Compound & Space group & Case & Functional & Result \\
\hline
SnRu5Hf4 & P4/mmm & (101)-oriented surface, t_film = 9.5 Å & hybrid DFT (HSE06) & density of states within about 0.2 eV of the Fermi energy 0.257 states/eV per atom \\
In2AuYb & Cmcm & - & hybrid DFT (HSE06) & density of states within about 0.2 eV of the Fermi energy 0.288 states/eV per atom \\
CuLaMg & P-62m & (10-10)-oriented surface, t_film = 13.2 Å & DFT (r2SCAN) & density of states within about 0.2 eV of the Fermi energy 0.986 states/eV per atom \\
Ni4Pd & C2/m & (100)-oriented surface, t_film = 3.6 Å & DFT (LDA) & density of states within about 0.2 eV of the Fermi energy 2.151 states/eV per atom; spin polarisation near the Fermi level -77.72 %; maximum site-projected spin moment 0.807 Bohr magnetons \\